bare m-HfO2(001) surface, surface Hf atom (bonded to 4 O, and to C of the adsorbate; 0.9 Å below the adsorbate-free surface's top heavy atom) beside intact adsorbed SiMe3(NHSiMe3), coverage 0.95 per nm² / PBEsol ΔSCF on r2SCAN+rVV10 geometries (remark: its lab check passed, but had no case like this; the surface is metastable, as it has a lower form; its calibration, in a metal, may not carry over; at best metastable, as a reacted form is lower; a bond of the surface opens; less sure for a transition metal in a compound) / Hf 4f7/2 BE (vs. E_vac of the adsorbate-free surface, one-point calibration to experiment) 22.00 eV